Calculated properties

DFT-HSE06 predicts that CaCu₁₂Be₅Ge₆Se₂₄ [C2, #5] has a formation energy of -0.51 eV per atom.

Experiment gives LaSi (Pnma) a formation enthalpy of -130 kJ/mol (298 K). r2SCAN+rVV10 gives FeB-type lanthanum monosilicide [Pnma, #62] a formation energy of -0.82 eV per atom.